DFT results

With r2SCAN+rVV10//rev-vdW-DF2, we obtain for the surface reaction MoH2* + H* ⟶ MoH* + H2* on the Mo(321) slab (remark: the same calculation in rev-vdW-DF2 missed its lab check; only an estimate, as no saddle converged) an activation barrier from reactants adsorbed at infinite separation of 1.28 eV.
Calculations on the surface reaction Ru(CH2CHCH2)2* + O* ⟶ Ru(CH2CHCH2)(CH2CCH2)* + OH* on the Ru(0001) slab with r2SCAN+rVV10//rev-vdW-DF2 (remark: the same calculation in rev-vdW-DF2 missed its lab check; the barrier may be far too high, as the path may not begin at the reactant's lowest pose) yield an activation barrier from reactants adsorbed at infinite separation of 2.13 eV.